Computed values

Compound	Symmetry	Method	Remark	E_form [eV/atom]
monoclinic ZrSnNa2Se4	P2/m	SevenNet-l3i5 (machine-learned potential)	-	-1.1
Pb3CdTeS3	Pmmm	PBEsol	-	-0.4
tetragonal NbHf3CN2	I4mm	r2SCAN+rVV10	-	-1.3
tetragonal InSc2CdN	P4/mmm	LDA	-	-0.9
orthorhombic SnAu2	Cmc21	PET-OMat-S (machine-learned potential)	-	-0.1
hexagonal Au5Sr	P6/mmm	BEEF-vdW	-	-0.4
pseudocubic Si3P4	P-43m	PBEsol	-	-0.1
monoclinic Cr3VZr4Ge4	C2/m	SevenNet-0 (machine-learned potential)	-	-0.6
monoclinic Pb5SeTe4	C2/m	HSE06	-	-0.5
orthorhombic Pt4ScHfMg2Sr2	C222	r2SCAN	-	-0.9
tetragonal Ga5P2As3	I-4m2	r2SCAN-L	-	-0.4
orthorhombic SnZn2O4	Pbam	optB86b-vdW	doubtful: it includes the strain energy of another functional's geometry	-1.7